Calculated properties

| crystal | symmetry | case | theory | remark | surface energy [J/m2] |
|---|---|---|---|---|---|
| V2Mo2Al3 | R-3m | (0001) surface, 6.1 Å film | PET-OMAD-S (machine-learned potential) | - | 2.07 |
| rubidium lithium vanadium sulfide Rb2LiVS4 | Fddd, No. 70 | (010)-oriented surface, slab thickness = 13.0 Å | DFT-HSE06 | - | 0.20 |
| SrAu2P | I-4m2 | (100) surface, 8.7 Å film | SevenNet-0 (machine-learned potential) | - | 0.53 |
| intermetallic Mo2Ru4CuAl | R-3m, No. 166 | (11-20)-oriented surface, slab thickness = 4.3 Å | SevenNet-l3i5 (machine-learned potential) | - | 2.11 |
| Nb5Mn4Ru | P4/mmm | (110) surface, 8.6 Å film | HISS | doubtful: it includes the strain energy of another functional's geometry | 3.41 |
| intermetallic ScHfIr2 | I4/mmm, No. 139 | (100)-oriented surface, slab thickness = 4.4 Å | optB88-vdW | doubtful: it includes the strain energy of another functional's geometry | 1.92 |
| intermetallic Ti2Rh3Cu | P-3m1, No. 164 | (10-10)-oriented surface, slab thickness = 7.4 Å | PET-OMat-S (machine-learned potential) | - | 2.05 |
| intermetallic Co5Pt2 | C2/m, No. 12 | (001)-oriented surface, slab thickness = 11.4 Å | HSEsol | doubtful: it includes the strain energy of another functional's geometry | 1.84 |
| barium palladium germanide BaPdGe3 | I4mm, No. 107 | (100)-oriented surface, slab thickness = 9.1 Å | DFT-r2SCAN | - | 0.74 |
| intermetallic Rh2Ni | Pmmn, No. 59 | (010)-oriented surface, slab thickness = 9.2 Å | DFT-HSE06 | doubtful: it includes the strain energy of another functional's geometry | 2.03 |
| intermetallic VPd3Cu2 | P4/mmm, No. 123 | (110)-oriented surface, slab thickness = 11.6 Å | DFT (LDA) | doubtful: it includes the strain energy of another functional's geometry | 2.37 |
| intermetallic Ti4NbRu5 | P4/mmm, No. 123 | (110)-oriented surface, slab thickness = 8.7 Å | BLYP | doubtful: it includes the strain energy of another functional's geometry | 1.90 |